Task: estimate the PBEsol+DMFT result for orthorhombic MnSeO$_{4}$ in Pnma (remark: not the ground state).
Answer: largest long-lived d-shell local moment in the paramagnetic state 4.855 μ_B and highest instantaneous on-site magnetic moment of the d electrons 4.869 μ_B

Task: estimate the PBEsol+DMFT result for a (100) slab of tetragonal Sr$_{2}$CuCrO$_{3}$S in P4/nmm (d$_{slab}$ = 3.9 Å).
Answer: largest long-lived d-shell local moment in the paramagnetic state 2.886 μ_B and highest instantaneous on-site magnetic moment of the d electrons 3.028 μ_B

Q: What does PBEsol+DMFT give for the Ta$_{Nb}$ defect in rhombohedral Nb$_{2}$Mn$_{3}$Ge in R$\bar{3}$m (dopant: Ta, 12.5%)?
A: The largest long-lived d-shell local moment in the paramagnetic state is 1.100 μ_B and the highest instantaneous on-site magnetic moment of the d electrons is 2.247 μ_B.

Task: estimate the PBEsol+DMFT result for V3Fe4Ga in Pmmm.
Answer: largest long-lived d-shell local moment in the paramagnetic state 1.051 μ_B, highest instantaneous on-site magnetic moment of the d electrons 1.974 μ_B and quasiparticle mass enhancement factor m*/m$_{b}$ 1.977

Q: What does PBEsol+DMFT give for L12 TiCo$_{3}$ in Pm$\bar{3}$m?
A: The largest long-lived d-shell local moment in the paramagnetic state is 0.310 μ_B and the highest instantaneous on-site magnetic moment of the d electrons is 1.459 μ_B.

Q: What does PBEsol+DMFT give for the Pd$_{Cu}$ defect in orthorhombic AgCu$_{2}$PS$_{4}$ in Pmn2$_{1}$ (dopant: Pd, 12.5%)?
A: The largest long-lived d-shell local moment in the paramagnetic state is 0.027 μ_B and the highest instantaneous on-site magnetic moment of the d electrons is 0.467 μ_B.

Task: estimate the PBEsol+DMFT result for the Ca$_{Nb}$ defect in C15 NbCo$_{2}$ (1/8 substitution).
Answer: largest long-lived d-shell local moment in the paramagnetic state 0.266 μ_B and highest instantaneous on-site magnetic moment of the d electrons 1.768 μ_B

Task: estimate the PBEsol+DMFT result for Ti6Ga2C in Fm-3m.
Answer: largest long-lived d-shell local moment in the paramagnetic state 0.254 μ_B, highest instantaneous on-site magnetic moment of the d electrons 1.631 μ_B and quasiparticle mass enhancement factor m*/m$_{b}$ 1.232